[HSE] 4H-SiC (P63mc), Be on Si's site next to P on Si's site, 4H polytype, charge 0, spin 1/2, on the hexagonal site of Si and the quasi-cubic site of Si, about C1 symmetry, nucleus: C with 1 Be at 1.81 Å and 3 Si at 1.84 to 1.86 Å, 3.2 Å from the atom with the most spin: ¹³C hyperfine A-tensor eigenvalue closest to zero = 4.87 MHz, ¹³C hyperfine principal value A2 (intermediate in magnitude) = 5.06 MHz, largest-magnitude principal value of the ¹³C hyperfine tensor = 23.1 MHz, core spin-polarisation contribution to the ¹³C Fermi contact term = -6.50 MHz